Simulation summary

Crystal & Space group & Case & Method & Remark & Electronic density of states near the Fermi level (within about 0.2 eV) [states/eV per atom] \\
\hline
Nb-Mo-Co compound Nb5MoCo4 & #123 & lattice fixed to that of Nb5MoRu4 & r²SCAN & doubtful: the cells may be in different spin or electronic states, so their differences needn't come from the stated change & 0.493 \\